r²SCAN+rVV10 gives the (110) surface plane of wurtz-stannite GaCd2AgSe4 [Pmn2_1, orthorhombic] (outermost layer Ag, subsurface Se) a theoretical gap at face of 0.98 eV.
r²SCAN+U predicts that the (010) surface of Ca2NiWO6 [P21/c] (ending in O over O) has a theoretical gap at face of 2.62 eV.
r²SCAN gives the (100) surface plane of Ga4Ba3O9 [P-1, triclinic] (outermost layer O, subsurface Ba, Ba, O and O) a theoretical gap at face of 3.43 eV.
r²SCAN predicts that the (010) surface of LaLuO3 [Pnma] (ending in half a plane of LaO over O) has a theoretical gap at face of 3.11 eV.
r²SCAN gives the (010) surface plane of lead aluminate [Ama2, orthorhombic] (outermost layer half a layer of O, subsurface Pb) a theoretical gap at face of 3.71 eV.
r²SCAN+rVV10 gives the (01-1) surface of Sn2H3CPO3Cl2 [P-1] (ending in H (out of SnH) over HC (out of HCOCl), Sn, H, O, half a plane of P2O2, OCl (out of HCOCl), Cl, Sn (out of SnH) and SnH) a theoretical gap at face of 3.74 eV.
r²SCAN gives the (11-20) surface plane of swedenborgite (Be4NaSbO7) (outermost layer half a layer of Be2O4, subsurface NaBe2SbO3) a theoretical gap at face of 2.15 eV.
r²SCAN predicts that the (141) surface plane of Ca3Si2As4 [P2_1/c, monoclinic] (outermost layer 3 Si, subsurface Si) has a theoretical gap at face of 1.12 eV.
r²SCAN predicts that the (100) surface plane of ScLiSi2O6 [C2/c, monoclinic] (outermost layer half a layer of O, subsurface O, Si, half a layer of O and LiSc) has a theoretical gap at face of 5.16 eV.
r²SCAN predicts that the (010) surface of Rb2U2O7 [P21/c] (ending in 2 O over RbUO) has a theoretical gap at face of 2.09 eV.
r²SCAN+rVV10 gives the (021) surface plane of AsTeS3 [P2_1/c, monoclinic] (outermost layer S, subsurface S and As2S) a theoretical gap at face of 0.00 eV.
r²SCAN gives the (010) surface plane of MoTbO4F [P2_1/c, monoclinic] (outermost layer O, subsurface O) (remark: 4f levels left out) a theoretical gap at face of 4.00 eV.
r²SCAN+rVV10 predicts that the (100) surface plane of chromium antimony triselenide [Pnma, orthorhombic] (outermost layer Sb, subsurface Se, Se, Cr and 2 Se) has a theoretical gap at face of 0.37 eV.
r²SCAN+rVV10 predicts that the (10-1) surface of Sn2S3 [P21/m] (ending in SnS over S) has a theoretical gap at face of 0.55 eV.
r²SCAN gives the (01-11) surface plane of CsK2ScP2O8 [P-3m1, trigonal] (outermost layer half a layer of CsO2, subsurface K) a theoretical gap at face of 4.29 eV.
r²SCAN predicts that the (210) surface plane of zinc germanium dinitride [P2_1/c, monoclinic] (outermost layer N, subsurface GeN (out of ZnGeN2), Zn (out of ZnGe), Ge (out of ZnGe), ZnN (out of ZnGeN2) and N) has a theoretical gap at face of 0.97 eV.